Computed values

gallium boride (GaB) [P-3, #147]
functional: r2SCAN meta-GGA
net magnetization: 0.00 μB per atom

VAsO4 [P21/c, #14]
functional: r2SCAN+U
density: 4.22 g/cm3
energy above the convex hull of competing phases: 69 meV per atom

Mg3SbP [P21212, #18]
functional: r2SCAN+rVV10
density: 2.99 g/cm3
energy above the convex hull of competing phases: 33 meV per atom
E_coh: 2.98 eV/atom

CeVO4 [C2/m]
functional: r2SCAN meta-GGA
E_form: -3.08 eV/atom

Ta3SiBi2 [P4/nmm, #129]
functional: r2SCAN+rVV10
net magnetization: 0.00 μB per atom

scandium titanium nitride (Sc10Ti13N27) [C2/m, #12]
functional: r2SCAN meta-GGA
density: 4.36 g/cm3
energy above the convex hull of competing phases: 82 meV per atom
E_coh: 6.43 eV/atom
density of states at the Fermi level: 0.12 per eV per atom

cesium titanium fluoride (CsTiF3) [P-6m2, #187]
functional: r2SCAN meta-GGA
mean atomic volume: 17.9 Å³/atom

GeV3OS4 [Pbam, #55]
functional: r2SCAN+rVV10
mean atomic volume: 16.4 Å³/atom

yttrium rhodium germanide (Y3Rh2Ge) [Pnma, #62]
functional: r2SCAN meta-GGA
density: 6.72 g/cm3
energy above the convex hull of competing phases: 94 meV per atom
E_coh: 5.36 eV/atom
density of states at the Fermi level: 0.59 per eV per atom

thallium cadmium telluride (Tl2Cd3Te4) [P-3m1, #164], (10-10) surface plane
functional: r2SCAN+rVV10
surface energy per unit area: 0.32 J/m²

intermetallic SrCaNd2Co4 [Pm, #6]
functional: r2SCAN meta-GGA
remark: 4f moments left out
largest atomic magnetic moment: 1.63 Bohr magnetons
magnetization: 0.00 T
spin polarization ratio at the Fermi energy (absolute value): 0.00 %
energy by which FM order is favored over the best competing order: -20 meV per magnetic atom

Si3BP5 [Cm]
functional: r2SCAN+rVV10
theoretical bandgap: 0.22 eV